First-principles data

[HSE06 hybrid DFT] HgCd6SeTe6 in R3m: calculated band gap = 0.70 eV
[HSE06 hybrid DFT] Nb3V2CN4 in P3m1: calculated band gap = 0.00 eV
[HSE06 hybrid DFT] Pt2Mo-type VNi2 in Immm: calculated band gap = 0.00 eV
[DD-r2SCANH] carbon diselenide (CSe2) in C2221: calculated band gap = 1.50 eV
[HSE06 hybrid DFT] La2Zn3Hg3Si2 in C2: calculated band gap = 0.00 eV
[AM05] SrAg5Zn in I-4m2: calculated band gap = 0.00 eV
[r2SCAN meta-GGA] Ga4Al2As5Sb in P3m1: calculated band gap = 0.34 eV
[HSE06 hybrid DFT] Y3AlN in Pm-3m, -0.8% biaxial strain in the (111) plane: calculated band gap = 0.00 eV
[HSE06 hybrid DFT] Ga3Al3P2Sb4 in P3m1, keeping the Ga3Al3P2As4 lattice (remark: doubtful): calculated band gap = 0.31 eV
[SCAN] InGaAt6 in C2: calculated band gap = 0.88 eV
[HSE06 hybrid DFT] CaPbTe2 in P4/mmm: calculated band gap = 1.42 eV
[TM] Al3InSe4 in Pm-3m, +1.6% uniaxial strain along [110], other dimensions held: calculated band gap = 0.00 eV
[r2SCAN meta-GGA] lead diselenide (PbSe2) in I4/mcm, -1.5% axial strain in the [100] direction (remark: doubtful: the gap is so narrow that the bands may be crossed or inverted): calculated band gap = 0.08 eV
[HSE06+D3(BJ)] AsPS3 in Pc: calculated band gap = 2.97 eV
[HSE03] ZrScPd4Zn6 in I4mm: calculated band gap = 0.00 eV
[r2SCAN meta-GGA] AuIn2 in P4/mmm, keeping the PdIn2 lattice: calculated band gap = 0.00 eV; vs experiment: unstrained AuIn2 (Fm-3m): band gap 0 eV (a metal, no gap)
[HSE06 hybrid DFT] SrRuIrGa2 in I-4m2: calculated band gap = 0.00 eV
[rVV10] SnSc2Te4 in R-3m: calculated band gap = 0.41 eV
[HSE06 hybrid DFT] Cd3In3P3Se2S in Cm, at a pressure of 0.5 GPa: calculated band gap = 1.46 eV
[vdW-DF-C09] Y4Au3Li in P4/mmm: calculated band gap = 0.00 eV
[HSE06 hybrid DFT] TiMoCu in P4/nmm, -0.75% equibiaxial strain in (100): calculated band gap = 0.00 eV
[HSE06 hybrid DFT] Zn2STe in R3m, +3% equibiaxial strain in (10-10): calculated band gap = 0.94 eV; vs experiment: unstrained ZnS0.5Te0.5 (alloy): band gap 2.36 eV
[r2SCAN+rVV10] Mg3ZnO4 in Pmmm, at a pressure of 16 GPa: calculated band gap = 4.28 eV
[evGW0@r2SCAN] InVO4 in Cmcm: calculated band gap = 5.73 eV
[optB88-vdW] Cd3Sn2SeTe4 in I4mm, keeping the Pb3Sn2SeTe4 lattice: calculated band gap = 0.00 eV
[HSE06 hybrid DFT] CMo2 in P-3m1: calculated band gap = 0.00 eV; vs experiment: CMo2 (phase not stated): band gap 0 eV (a metal, no gap)
[HSEsol] HfZrPtSe6 in P3m1: calculated band gap = 0.54 eV
[HSE12s] Ti6Al3CN2 in C2/m: calculated band gap = 0.00 eV
[rSCAN] Sn3S2Se in Immm, keeping the Pb3S2Se lattice: calculated band gap = 0.00 eV
[HSE06 hybrid DFT] strontium pyroniobate (Sr2Nb2O7) in C2/m, keeping the Ca2Nb2O7 lattice: calculated band gap = 5.76 eV; vs experiment: unstrained Sr2Nb2O7 (layered perovskite, Cmc21): band gap 3.9 eV
[GGA-PBEsol] MgPb3SnSe5 in R3m, keeping the MgPb3SnS5 lattice: calculated band gap = 0.00 eV
[SCAN] Hf3Zn in Pm-3m: calculated band gap = 0.00 eV